Computed values

r2SCAN+U gives TaV3O6 (R3) a shear modulus of elasticity of 91 GPa and a tensile modulus of 236 GPa.
r2SCAN predicts that N2 O5 Zr4 (I4cm) has a LTC in the direction of easiest heat flow at 300 K from the phonon Boltzmann equation at the r2SCAN level of 7.09 W/m·K.
strained cells' levels (r2SCAN, without spin-orbit coupling) gives ZnAs (Pbca) (temperature: 900, bands: hse06, carriers: holes, doping: 19) a deformation potential E_def of the valence band of 1.9 eV.
r2SCAN+rVV10 predicts that Rb2 Te2 (P63/mmc) has a shear modulus of elasticity of 6 GPa and a tensile modulus of 16 GPa.
r2SCAN predicts that Nb3 Zn1 Zr1 (P4mm) has a calculated electronic band gap of 0.00 eV.
r2SCAN gives In3 O15 W5 (P4/mbm) a shear modulus of elasticity of 107 GPa and a tensile modulus of 274 GPa.
r2SCAN predicts that SrMg5Pd (Cmcm) has a shear modulus of elasticity of 22 GPa and a tensile modulus of 56 GPa.
r2SCAN predicts that Li1 Ni2 P2 (I4/mmm) has a ρ(300 K) of 20.9 μΩ·cm.
HSE06 predicts that Cu1 Lu1 Pb1 S1 Se2 (Pnma) has a heat of formation of -1.16 eV per atom.
phonons at Γ and the response to a field (r2SCAN+rVV10) gives PdSeS (P212121) (temperature: 900, bands: hse06, carriers: electrons, doping: 19) a low-frequency dielectric constant used as input to AMSET of 14.1 and an effective PO phonon energy ħω_PO of 15 meV.
r2SCAN gives Ga1 P1 S1 Zn1 (R3m) a cell volume per atom of 20.0 Å3/atom.
r2SCAN predicts that Co4 Ge6 Mn3 (Cmm2) has a cell volume per atom of 13.3 Å3/atom.
phonons alone in r2SCAN, at 300 K gives RhCuSi (Pnma) (spin-orbit: if heavy) a resistivity due to electron-phonon scattering at 300 K of 22.86 μΩ·cm and a 300 K mean free path of conduction electrons of 6.5 nm.
r2SCAN gives Ba4 O10 Zr3 (I4/mmm) a LTC in the direction of easiest heat flow at 300 K from the phonon Boltzmann equation at the r2SCAN level of 3.54 W/m·K.
HSE06 gives Al1 Ba1 O6 Sr1 Ta1 (F-43m) a magnetic moment of 0.00 μB per atom.
r2SCAN predicts that O8 Sn3 Zn2 (C2/m) has a B0 of 138 GPa.